compound	system	functional	remark	mean initial-state O 1s binding-energy shift (relative to the same atoms without the defect) [eV]
low-density a-InGaZnO₄ (ρ = 5.53 g/cm³)	9 O atoms (those within 4 Å of the defect) at interstitial H (charge -1; as H on metal; nearest metals In at 2.0 Å, In at 2.0 Å, Zn at 2.4 Å, Zn at 2.9 Å and In at 3.1 Å)	DFT (r2SCAN)	not checked against measurements; a learned potential made the glass; usually not the lowest form at this charge; without the cell's charged background, about 0.2 eV higher per unit of positive charge	-0.13